Formula & Space group & System & Method & Remark & E$_{surf}$ [J/m²] \\
\hline
copper(II) oxide (CuO) & P4$_{2}$/mmc, no. 131 & (1 0 1) facet, 7.6 Å slab & PBE+D3(BJ) & doubtful: it includes the strain energy of another functional's geometry & 1.3 \\
MnP-type palladium monogermanide (0 0 1) & - & 12.7 Å slab & PBEsol & doubtful: it includes the strain energy of another functional's geometry & 1.4 \\